Computed values

- RhGaZn3O6 in R3m, no. 160, calculated at 300 K: DFT (r2SCAN) phonon thermal conductivity along the a axis 39 W/mK, b-direction phonon thermal conductivity k_ph 39 W/mK, c-axis phonon thermal conductivity k_ph 13 W/mK
- Zn2As2O7 in C2/c, at 300 K: DFT (r2SCAN) lattice thermal conductivity κ_L 2.5 W/mK, isotopically pure κ_ph 2.5 W/mK, κ_ph with boundary scattering for 100 nm grains 2.0 W/mK, thermal diffusivity of the lattice 0.99 mm²/s, ρc_v 2.48 MJ/(m³ K), heat-capacity-weighted anharmonic phonon linewidth as a percentage of frequency 4.3